Relaxed structures from a DFT study of these cases:
- As on Ga's site with added H near the interface of Al2O3 on cation-terminated In0.5Ga0.5As(001)
- As on Ga's site near the interface of Al2O3 on cation-terminated In0.5Ga0.5As(001)

They can include metastable forms and reference structures, such as a clean host or a free molecule. Learned potentials proposed many of the starting structures, and made any amorphous part.

A periodic cell (Al58As49Ga27H3In28O98, net moment 1 μB), relaxed in r2SCAN:
263
Lattice="11.849 0 0 0 11.7451 0 0.4268 0.5867 31.418" pbc="T T T"
In 6.529 5.634 0.015
In 0.463 0.113 0.065
Ga 9.093 3.138 0.097
O 7.894 10.603 0.133
Ga 2.67 3.303 0.237
In 11.434 6.599 0.268
In 6.139 0.055 0.465
Ga 2.909 9.159 0.855
Ga 8.98 9.271 0.853
As 4.404 4.715 1.503
As 7.669 1.796 1.654
As 10.276 4.693 1.652
As 7.553 7.45 1.744
As 1.703 1.649 1.82
As 1.566 7.44 1.814
As 10.57 10.755 1.886
As 4.44 10.599 2.003
In 0.065 3.19 3.118
In 5.944 3.243 3.073
Ga 9.041 0.337 3.221
Ga 3.125 6.049 3.176
Ga 8.905 6.043 3.237
In 6.015 8.931 3.286
In 0.103 9.079 3.311
Ga 3.026 0.316 3.389
As 1.724 4.59 4.619
As 7.669 10.496 4.614
As 4.495 1.753 4.705
As 10.341 1.793 4.708
As 7.555 4.585 4.684
As 4.362 7.54 4.723
As 10.333 7.518 4.663
As 1.718 10.5 4.782
In 6.065 0.192 6.124
Ga 3.07 3.162 6.144
In 0.134 6.069 6.11
Ga 8.992 9.013 6.113
In 11.917 0.253 6.156
Ga 8.952 3.173 6.177
In 6.008 6.082 6.163
Ga 3.056 9.023 6.219
As 1.712 1.688 7.609
As 7.632 1.658 7.633
As 4.426 4.601 7.627
As 10.375 4.612 7.601
As 1.691 7.532 7.639
As 7.627 7.562 7.598
As 4.458 10.488 7.622
As 10.351 10.459 7.592
Ga 9.02 6.09 9.043
Ga 3.07 0.203 9.068
In 6.024 3.127 9.096
In 11.947 3.121 9.096
Ga 3.073 6.059 9.079
In 6.033 9.007 9.097
In 11.92 8.99 9.098
Ga 8.996 11.902 9.07
As 10.386 1.577 10.541
As 1.698 4.616 10.538
As 7.676 4.608 10.505
As 4.466 7.485 10.547
As 1.69 10.471 10.527
As 4.436 1.642 10.554
As 10.353 7.498 10.583
As 7.644 10.448 10.564
Ga 9.021 3.086 11.934
Ga 3.045 8.952 11.929
Ga 3.064 3.144 11.967
In 6.138 6.075 12.032
Ga 8.971 8.95 12.039
In 6.08 11.955 12.02
In 11.982 6.047 12.069
In 11.952 11.869 12.091
As 4.446 10.387 13.349
As 10.404 4.45 13.448
As 4.511 4.568 13.406
As 1.696 1.711 13.458
As 7.659 1.725 13.474
As 1.709 7.578 13.506
As 10.312 10.367 13.545
As 7.702 7.486 13.621
Ga 3.07 11.868 14.72
Ga 3.217 6.109 14.817
In 5.978 8.994 14.945
Ga 9.006 11.975 14.909
In 5.995 3.112 14.997
Ga 9.081 5.826 14.988
In 11.891 3.014 15.086
In 11.796 8.811 15.085
As 2.03 4.426 16.197
As 1.542 10.63 16.181
As 4.53 1.333 16.296
As 7.31 10.832 16.332
As 10.854 6.732 16.443
As 7.664 4.443 16.527
As 4.462 7.529 16.508
As 10.391 1.424 16.59
H 9.981 7.46 17.446
Ga 2.831 9.106 17.491
Ga 3.162 2.763 17.606
In 6.639 6.575 17.732
As 8.837 9.528 17.653
Ga 8.893 2.788 17.964
In 0.556 0.389 18.13
In 1.408 5.88 18.146
O 1.493 7.93 18.183
In 6.02 0.484 18.346
O 7.579 8.423 18.448
O 1.642 2.164 18.599
O 7.808 1.532 18.944
O 4.36 3.377 18.918
H 9.67 3.628 19.013
O 2.653 10.084 19.107
O 8.62 10.498 19.223
O 3.301 6.037 19.496
O 4.252 0.773 19.623
Al 4.624 4.908 19.719
O 6.05 5.99 19.74
Al 1.108 8.709 19.698
O 5.623 10.314 19.686
O 0.751 4.724 19.765
O 11.328 9.409 19.799
Al 7.15 9.475 19.863
Al 1.166 3.029 20.067
Al 3.909 10.841 20.126
O 11.708 11.833 20.077
Al 10.196 10.814 20.2
Al 4.369 2.324 20.589
O 11.978 7.232 20.61
Al 8.017 1.557 20.752
O 11.486 2.612 20.823
O 6.271 2.263 20.91
Al 3.127 6.874 21.017
O 2.361 8.405 20.95
O 2.619 3.014 21.081
O 9.594 0.625 21.154
Al 0.472 5.661 21.222
O 7.17 8.319 21.225
O 4.782 4.13 21.329
Al 6.21 6.786 21.346
Al 10.948 8.496 21.396
O 8.562 3.192 21.496
O 9.523 9.712 21.461
Al 11.441 0.978 21.703
O 3.191 10.714 21.824
Al 10.3 3.395 21.923
Al 6.72 3.763 21.909
O 7.348 11.972 21.904
O 2.145 5.726 21.986
O 4.575 6.978 21.982
O 4.308 1.305 22.195
O 10.949 5.042 22.173
O 6.949 5.52 22.345
O 1.269 1.022 22.423
Al 3.078 4.155 22.429
O 9.872 7.509 22.468
Al 8.457 8.661 22.536
O 0.346 9.222 22.49
Al 2.176 9.334 22.464
Al 5.993 1.153 22.603
Al 2.89 0.448 22.836
Al 8.983 11.557 22.823
O 10.861 11.549 23.092
O 11.017 2.406 23.232
O 6.522 2.766 23.358
Al 10.276 6.127 23.477
O 1.618 3.827 23.605
O 2.886 8.16 23.629
O 4.18 4.8 23.69
O 8.536 10.048 23.72
Al 1.079 2.144 23.824
Al 3.817 6.615 23.821
Al 11.837 10.333 23.849
O 8.824 1.249 23.941
O 7.612 7.756 23.852
Al 7.261 6.058 24.048
O 1.814 10.399 24.098
O 8.961 5.248 24.226
O 6.171 0.517 24.369
O 2.811 1.357 24.382
O 11.763 6.435 24.417
Al 7.321 1.844 24.61
Al 1.188 5.18 24.727
O 5.309 6.87 24.718
Al 10.319 1.72 24.878
Al 2.416 9.033 25.101
Al 8.182 8.992 25.129
O 12.1 1.508 25.233
Al 5.06 4.655 25.231
O 6.814 4.827 25.234
O 2.645 6 25.245
O 11.034 9.605 25.233
O 6.364 9.59 25.405
O 9.489 7.614 25.558
Al 8.554 4.189 25.696
Al 11.416 7.826 25.711
O 10.249 3.402 25.766
Al 6.087 11.272 25.844
Al 3.712 1.489 25.901
Al 5.412 8.201 25.903
O 4.66 3.041 25.96
O 7.836 2.573 26.075
O 1.259 8.356 26.214
O 3.743 8.791 26.215
O 9.755 0.535 26.251
O 1.048 4.348 26.297
O 4.58 11.822 26.541
O 8.604 9.739 26.718
Al 10.293 10.549 26.706
Al 0.752 1.084 26.839
O 4.553 5.38 26.883
Al 2.641 5.135 27.016
O 11.16 6.591 27.038
O 2.408 1.516 27.133
Al 11.431 3.697 27.08
Al 9.395 6.68 27.053
O 6.597 7.498 27.072
O 12.104 11.21 27.057
O 8.74 5.071 27.249
O 6.956 12.09 27.194
Al 8.473 1.307 27.358
Al 2.618 8.124 27.594
Al 4.879 3.684 27.732
O 11.556 2.1 27.859
O 1.937 6.48 27.975
Al 7.646 8.858 28.048
Al 5.623 6.351 28.114
O 3.126 3.837 28.199
O 10.84 9.469 28.203
Al 12.127 6.227 28.439
O 4.188 7.577 28.389
O 6.069 9.727 28.445
Al 5.435 12.123 28.362
O 4.93 2.11 28.46
O 8.825 2.683 28.532
O 6.288 4.633 28.46
O 8.88 7.484 28.467
Al 12.227 10.438 28.612
Al 8.033 4.236 28.714
O 11.765 4.517 28.68
O 1.977 9.553 28.677
Al 3.099 1.976 28.768
O 9.252 12.061 28.798
Al 10.567 1.434 29.219
O 3.732 11.922 29.155
Al 5.205 8.576 29.429
Al 10.011 8.491 29.46
O 8.456 9.52 29.525
O 6.201 7.126 29.736
O 11.452 7.202 29.67
O 11.757 11.791 29.711
Al 3.038 10.491 29.765
Al 8.1 11.179 29.792
O 6.542 12.046 29.829
O 1.722 2.144 29.906
Al 0.643 3.55 30.018
O 8.334 4.756 30.429
O 10.897 2.69 30.56
O 4.183 9.384 30.577
H 4.118 3.232 30.668
O 1.503 4.657 31.065
O 10.467 8.811 31.181
O 2.14 10.778 31.245

A periodic cell (Al58As49Ga27H3In28O98, net moment 1 μB), relaxed in r2SCAN:
263
Lattice="11.849 0 0 0 11.7451 0 0.4268 0.5867 31.418" pbc="T T T"
In 6.529 5.645 0.007
In 0.478 0.117 0.062
Ga 9.098 3.145 0.09
O 7.896 10.599 0.131
Ga 2.67 3.311 0.232
In 11.435 6.615 0.256
In 6.151 0.063 0.468
Ga 2.928 9.167 0.856
Ga 8.99 9.28 0.853
As 4.413 4.728 1.511
As 7.682 1.806 1.661
As 10.288 4.706 1.652
As 7.564 7.459 1.749
As 1.718 1.658 1.825
As 1.575 7.451 1.816
As 10.581 10.767 1.887
As 4.455 10.611 2.012
In 0.086 3.211 3.114
In 5.962 3.262 3.077
Ga 9.062 0.356 3.228
Ga 3.142 6.068 3.183
Ga 8.923 6.06 3.239
In 6.038 8.95 3.292
In 0.123 9.098 3.313
Ga 3.047 0.335 3.396
As 1.742 4.61 4.631
As 7.692 10.517 4.628
As 4.516 1.775 4.717
As 10.366 1.817 4.717
As 7.575 4.606 4.694
As 10.35 7.543 4.673
As 4.384 7.563 4.735
As 1.738 10.52 4.792
In 6.094 0.221 6.133
In 0.154 6.097 6.117
Ga 9.019 9.043 6.131
In 0.099 0.282 6.166
Ga 3.096 3.19 6.157
Ga 8.98 3.201 6.186
In 6.035 6.11 6.174
Ga 3.084 9.052 6.23
As 1.744 1.715 7.631
As 7.663 1.687 7.646
As 4.455 4.63 7.644
As 10.395 4.647 7.62
As 1.72 7.556 7.646
As 7.653 7.591 7.621
As 4.491 10.519 7.638
As 10.383 10.496 7.614
Ga 3.116 0.24 9.091
Ga 9.034 0.205 9.092
In 0.125 3.158 9.106
In 6.063 3.162 9.109
Ga 3.103 6.095 9.095
Ga 9.042 6.122 9.073
In 6.061 9.04 9.121
In 11.965 9.026 9.107
As 7.695 4.644 10.542
As 1.747 10.495 10.538
As 10.412 1.642 10.572
As 4.488 1.682 10.583
As 1.732 4.647 10.554
As 4.491 7.517 10.575
As 10.395 7.54 10.595
As 7.682 10.489 10.576
Ga 3.102 3.181 11.991
Ga 9.05 3.153 11.993
Ga 3.097 9 11.978
In 6.139 0.25 12.055
In 6.139 6.099 12.072
In 12.004 6.074 12.085
Ga 9.017 9 12.051
In 12.011 11.916 12.068
As 4.535 10.409 13.388
As 1.753 1.729 13.453
As 7.725 1.751 13.524
As 10.457 4.514 13.515
As 4.512 4.6 13.469
As 1.738 7.587 13.529
As 10.383 10.429 13.517
As 7.738 7.523 13.606
Ga 3.175 11.929 14.72
Ga 3.179 6.11 14.898
Ga 9.158 0.293 14.958
In 6.034 3.13 15.026
Ga 9.114 5.941 15.019
In 6.079 9.027 15.008
In 11.97 3.028 15.095
In 11.826 8.877 15.077
As 1.647 10.637 16.121
As 4.553 1.399 16.347
As 1.921 4.539 16.31
As 7.5 10.832 16.314
As 7.729 4.489 16.509
As 4.498 7.521 16.472
As 10.559 1.436 16.636
As 10.494 7.208 16.623
Ga 2.83 9.044 17.489
Ga 3.114 2.822 17.623
In 6.494 6.378 17.788
Ga 9.031 2.819 17.986
In 0.644 5.987 18.021
As 8.574 9.619 18.14
O 1.546 7.866 18.165
In 6.186 0.465 18.334
In 0.794 11.922 18.271
O 7.149 8.233 18.409
O 1.664 2.094 18.606
H 9.696 11.08 18.584
O 7.902 1.625 18.928
O 4.365 3.242 18.956
H 9.771 3.773 18.964
O 2.299 10.185 19.074
O 7.422 10.535 19.304
O 3.387 5.972 19.495
Al 1.139 8.709 19.645
O 4.41 0.52 19.658
O 0.712 4.692 19.693
Al 4.586 4.78 19.772
O 6.083 5.771 19.79
Al 6.492 9.116 19.82
O 11.41 9.423 19.763
O 4.838 9.454 19.812
Al 1.146 3.003 20.043
Al 3.68 10.681 20.148
Al 10.34 10.853 20.153
O 11.864 11.838 20.191
O 11.915 7.167 20.478
Al 4.377 2.182 20.586
Al 8.034 1.519 20.747
O 11.473 2.611 20.832
O 6.266 2.188 20.887
O 2.324 8.36 20.93
Al 3.134 6.836 20.952
O 9.617 0.59 21.119
O 2.601 2.954 21.062
Al 0.466 5.627 21.167
O 7.054 8.17 21.219
O 9.462 9.635 21.205
Al 10.906 8.455 21.281
O 4.763 4.015 21.38
Al 6.156 6.637 21.378
O 8.553 3.154 21.496
Al 11.453 0.993 21.748
O 3.019 10.691 21.836
Al 10.287 3.39 21.93
Al 6.698 3.69 21.903
O 2.119 5.686 21.933
O 7.368 11.984 21.94
O 4.532 6.885 22.008
O 4.291 1.208 22.198
O 10.947 5.035 22.154
Al 3.07 4.118 22.408
O 6.93 5.424 22.38
O 9.839 7.489 22.393
Al 8.406 8.629 22.398
O 1.256 1.041 22.482
O 12.119 9.135 22.471
Al 2.092 9.264 22.456
Al 5.981 1.097 22.621
Al 8.973 11.557 22.799
Al 2.847 12.152 22.869
O 10.844 11.508 23.065
O 10.991 2.389 23.239
O 6.501 2.712 23.359
Al 10.265 6.135 23.442
O 1.607 3.82 23.607
O 2.848 8.121 23.619
O 8.563 9.993 23.606
O 4.144 4.766 23.702
Al 3.801 6.584 23.795
O 7.611 7.725 23.802
Al 11.783 10.267 23.819
Al 1.089 2.148 23.863
O 8.827 1.214 23.961
Al 7.284 6.027 24.038
O 1.744 10.343 24.096
O 8.975 5.225 24.216
O 6.167 0.48 24.391
O 2.815 1.329 24.411
O 11.748 6.432 24.402
Al 7.316 1.811 24.613
Al 1.175 5.176 24.72
O 5.287 6.834 24.715
Al 10.31 1.716 24.893
Al 2.389 8.996 25.092
Al 8.196 8.967 25.052
Al 5.056 4.661 25.226
O 6.817 4.815 25.238
O 11.004 9.58 25.233
O 12.088 1.52 25.256
O 2.627 5.993 25.251
O 6.366 9.566 25.372
O 9.474 7.585 25.531
Al 8.547 4.174 25.693
Al 11.402 7.804 25.7
O 10.237 3.39 25.781
Al 3.725 1.478 25.919
Al 5.403 8.182 25.872
Al 6.093 11.238 25.865
O 4.662 3.038 25.97
O 7.83 2.556 26.073
O 1.239 8.339 26.225
O 3.73 8.773 26.2
O 9.756 0.529 26.27
O 1.034 4.342 26.295
O 4.59 11.809 26.566
O 8.594 9.726 26.665
Al 10.284 10.536 26.692
Al 0.753 1.072 26.848
O 4.542 5.375 26.888
Al 2.63 5.129 27.008
O 11.141 6.581 27.033
Al 9.377 6.671 27.036
O 2.409 1.502 27.143
Al 11.426 3.685 27.083
O 6.572 7.495 27.068
O 12.102 11.198 27.05
O 8.725 5.064 27.246
O 6.964 12.073 27.211
Al 8.47 1.306 27.366
Al 2.608 8.114 27.589
Al 4.871 3.681 27.732
O 11.563 2.093 27.876
O 1.927 6.471 27.979
Al 7.632 8.862 28.007
Al 5.605 6.352 28.113
O 3.115 3.829 28.2
O 10.822 9.473 28.199
Al 12.113 6.224 28.43
O 8.865 7.487 28.445
O 4.173 7.578 28.398
O 6.054 9.736 28.421
Al 5.43 12.114 28.365
O 4.927 2.107 28.468
O 8.808 2.686 28.539
O 6.275 4.636 28.472
Al 12.219 10.429 28.604
Al 8.021 4.239 28.713
O 11.758 4.514 28.683
O 1.968 9.545 28.683
Al 3.098 1.972 28.772
O 9.251 12.068 28.818
Al 10.576 1.422 29.229
O 3.725 11.922 29.168
Al 9.99 8.491 29.445
Al 5.202 8.584 29.416
O 8.435 9.519 29.5
O 6.193 7.133 29.736
O 11.435 7.2 29.663
O 11.768 11.783 29.714
Al 3.03 10.487 29.766
Al 8.091 11.176 29.788
O 6.533 12.039 29.84
O 1.73 2.148 29.924
Al 0.644 3.553 30.016
O 8.333 4.764 30.431
O 10.901 2.689 30.567
O 4.19 9.391 30.578
H 4.134 3.264 30.67
O 1.498 4.66 31.072
O 10.458 8.819 31.168
O 2.145 10.776 31.257

A periodic cell (Al58As49Ga27H3In28O98, charge -1), relaxed in r2SCAN:
263
Lattice="11.849 0 0 0 11.7451 0 0.4268 0.5867 31.418" pbc="T T T"
In 6.539 5.627 0.02
In 0.466 0.122 0.057
Ga 9.107 3.138 0.094
O 7.895 10.606 0.124
Ga 2.673 3.305 0.234
In 11.449 6.603 0.266
In 6.15 0.066 0.459
Ga 8.988 9.279 0.842
Ga 2.919 9.175 0.858
As 4.411 4.721 1.512
As 7.679 1.805 1.658
As 10.286 4.701 1.653
As 7.564 7.457 1.743
As 1.709 1.655 1.821
As 1.577 7.453 1.819
As 10.574 10.764 1.885
As 4.453 10.614 2.006
In 0.078 3.204 3.121
In 5.956 3.254 3.084
Ga 9.052 0.349 3.227
Ga 3.14 6.064 3.184
Ga 8.918 6.056 3.239
In 6.031 8.945 3.288
In 0.112 9.094 3.315
Ga 3.037 0.329 3.393
As 1.735 4.606 4.625
As 7.679 10.512 4.621
As 4.505 1.765 4.713
As 10.353 1.81 4.714
As 7.568 4.603 4.691
As 10.345 7.532 4.669
As 4.377 7.559 4.731
As 1.729 10.514 4.788
In 6.077 0.209 6.139
In 0.147 6.087 6.123
Ga 9.007 9.032 6.12
In 11.931 0.273 6.167
Ga 3.083 3.18 6.154
Ga 8.968 3.193 6.19
In 6.023 6.102 6.177
Ga 3.07 9.042 6.232
As 1.726 1.708 7.621
As 7.646 1.679 7.642
As 4.438 4.62 7.633
As 10.386 4.636 7.617
As 1.707 7.549 7.649
As 7.64 7.591 7.608
As 4.472 10.506 7.638
As 10.364 10.479 7.597
Ga 3.083 0.223 9.09
Ga 9.009 0.176 9.084
In 11.96 3.141 9.114
In 6.042 3.155 9.109
Ga 3.091 6.078 9.099
Ga 9.033 6.124 9.063
In 6.046 9.026 9.127
In 11.946 9.022 9.108
As 10.399 1.593 10.547
As 7.68 4.652 10.513
As 1.716 10.487 10.546
As 4.457 1.669 10.562
As 1.71 4.638 10.553
As 4.482 7.5 10.57
As 10.366 7.55 10.591
As 7.653 10.481 10.586
Ga 9.037 3.128 11.923
Ga 3.077 3.155 11.986
Ga 3.076 8.976 11.972
In 6.078 0.23 12.059
In 6.151 6.103 12.081
In 11.992 6.094 12.075
Ga 8.985 8.994 12.08
In 11.961 11.874 12.106
As 10.423 4.492 13.421
As 4.505 4.587 13.426
As 4.483 10.39 13.401
As 1.723 1.697 13.451
As 7.669 1.784 13.459
As 1.717 7.601 13.53
As 7.728 7.514 13.647
As 10.338 10.399 13.584
Ga 3.192 6.109 14.849
Ga 3.082 11.863 14.761
Ga 9.041 0.329 14.912
In 5.984 3.116 15.014
In 12 3.133 15.026
Ga 9.155 5.863 15.006
In 6.067 9.061 15.042
In 11.777 8.771 15.148
As 1.564 10.591 16.204
As 4.534 1.345 16.32
As 2.019 4.504 16.28
As 7.427 10.911 16.358
As 10.44 1.619 16.508
As 7.645 4.501 16.503
As 4.482 7.509 16.452
As 10.425 7.081 16.665
Ga 2.816 8.982 17.512
H 10.175 10.736 17.522
Ga 3.148 2.79 17.618
As 9.052 9.605 17.607
In 6.543 6.485 17.8
In 0.62 5.927 17.868
Ga 8.886 2.844 17.977
In 0.47 0.414 18.051
O 1.468 7.837 18.183
In 6.036 0.45 18.386
O 7.164 8.289 18.407
O 1.617 2.155 18.559
O 7.859 1.531 18.933
O 4.377 3.328 18.931
H 9.654 3.715 19.008
O 2.693 9.977 19.101
O 8.572 10.329 19.284
O 3.458 6.055 19.499
O 4.205 0.749 19.606
O 0.727 4.744 19.672
Al 4.645 4.851 19.747
Al 1.089 8.619 19.696
O 5.62 10.351 19.716
O 6.155 5.806 19.802
Al 7.065 9.336 19.764
O 11.329 9.378 19.827
Al 1.158 3.054 20.007
O 11.672 11.815 20.004
Al 3.896 10.81 20.11
Al 10.163 10.767 20.174
Al 4.348 2.283 20.578
O 11.938 7.208 20.609
Al 8.034 1.531 20.75
O 11.497 2.598 20.795
O 6.275 2.217 20.888
Al 3.173 6.847 20.977
O 2.336 8.348 20.965
O 9.608 0.605 21.141
O 2.595 3.01 21.052
Al 0.502 5.64 21.164
O 7.177 8.281 21.229
Al 6.237 6.739 21.345
O 4.778 4.059 21.362
Al 10.945 8.488 21.419
O 8.572 3.171 21.483
O 9.562 9.736 21.536
Al 11.451 0.946 21.643
O 3.17 10.683 21.811
Al 10.314 3.377 21.899
Al 6.713 3.735 21.884
O 2.161 5.701 21.946
O 7.37 11.965 21.915
O 4.6 6.968 21.999
O 10.979 5.022 22.139
O 4.306 1.267 22.184
O 1.268 1.001 22.397
Al 3.088 4.138 22.41
O 6.962 5.479 22.363
O 9.856 7.488 22.471
Al 8.441 8.652 22.533
O 0.349 9.185 22.521
Al 2.173 9.298 22.455
Al 5.998 1.13 22.582
Al 9.004 11.512 22.801
Al 2.883 12.162 22.826
O 10.883 11.551 23.093
O 11.027 2.413 23.225
O 6.533 2.742 23.339
Al 10.308 6.095 23.438
O 1.626 3.814 23.597
O 2.893 8.15 23.639
O 4.174 4.799 23.685
O 8.52 10.032 23.739
Al 1.067 2.134 23.789
Al 3.828 6.61 23.789
Al 11.845 10.326 23.849
O 8.842 1.219 23.932
O 7.599 7.734 23.865
Al 7.326 6.021 24.033
O 1.821 10.395 24.102
O 9.001 5.223 24.222
O 6.175 0.504 24.364
O 2.813 1.347 24.364
O 11.768 6.419 24.413
Al 7.339 1.823 24.582
Al 1.199 5.163 24.718
O 5.276 6.835 24.762
Al 10.331 1.7 24.854
Al 2.418 9.027 25.103
Al 8.173 8.974 25.134
O 12.108 1.497 25.218
Al 5.065 4.715 25.228
O 6.835 4.828 25.237
O 11.037 9.597 25.235
O 2.647 5.983 25.255
O 6.354 9.577 25.421
O 9.484 7.609 25.57
Al 8.566 4.168 25.693
Al 11.415 7.812 25.699
O 10.252 3.377 25.77
Al 6.087 11.267 25.838
Al 3.718 1.507 25.876
Al 5.403 8.186 25.913
O 4.654 3.073 25.952
O 7.837 2.553 26.059
O 1.258 8.347 26.216
O 3.738 8.795 26.23
O 9.766 0.523 26.251
O 1.046 4.34 26.296
O 4.588 11.843 26.537
O 8.603 9.73 26.724
Al 10.295 10.536 26.697
Al 0.761 1.078 26.822
O 4.555 5.39 26.909
Al 2.64 5.134 27.006
O 11.161 6.586 27.037
O 2.414 1.519 27.117
Al 11.434 3.685 27.073
Al 9.397 6.671 27.056
O 6.592 7.496 27.092
O 12.113 11.205 27.055
O 8.75 5.058 27.248
O 6.961 12.077 27.198
Al 8.478 1.296 27.342
Al 2.616 8.121 27.596
Al 4.878 3.69 27.721
O 11.57 2.09 27.858
O 1.94 6.476 27.98
Al 5.62 6.35 28.13
Al 7.649 8.85 28.052
O 3.122 3.835 28.197
O 10.844 9.467 28.205
Al 5.436 12.135 28.349
Al 12.128 6.22 28.433
O 4.185 7.583 28.407
O 4.933 2.119 28.458
O 8.832 2.675 28.526
O 6.294 4.63 28.468
O 8.884 7.472 28.475
O 6.084 9.726 28.469
Al 12.229 10.438 28.609
Al 8.038 4.228 28.71
O 11.765 4.511 28.677
O 1.976 9.551 28.687
Al 3.1 1.979 28.75
O 9.252 12.056 28.797
O 3.734 11.924 29.146
Al 10.566 1.43 29.209
Al 5.209 8.577 29.44
Al 10.018 8.486 29.459
O 8.465 9.512 29.532
O 11.456 7.194 29.671
O 11.759 11.789 29.712
O 6.195 7.121 29.755
Al 3.042 10.496 29.763
Al 8.092 11.172 29.779
O 6.541 12.055 29.827
O 1.735 2.145 29.907
Al 0.65 3.548 30.009
O 8.343 4.749 30.428
O 10.905 2.686 30.557
O 4.188 9.394 30.585
H 4.135 3.254 30.671
O 1.503 4.655 31.064
O 10.482 8.814 31.18
O 2.15 10.791 31.248
